DFT results

## GaAl2As3 (P3m1), on the lattice of GaAl2P3
DFT (PBEsol) results
εs: 11.5

## ordered Cd0.2Hg0.8Se (I-4, tetragonal), -4.5% (001) biaxial strain
HSE06 hybrid DFT results
theoretical E_gap: 0.00 eV

## Rh3Ni (R-3m, rhombohedral)
TM results
remark: doubtful: it includes the strain energy of another functional's geometry
ΔHf: 0.05 eV/atom

## Heusler TiCu2Al, +1.2% (111) biaxial strain
r2SCAN meta-GGA results
density of states within about 0.2 eV of the Fermi energy: 0.406 states/eV per atom
avg. Fermi velocity vF: 5.237 10⁵ m/s
E_strain: 3.669 meV/atom
average in-plane stress (tensile positive): 3.829 GPa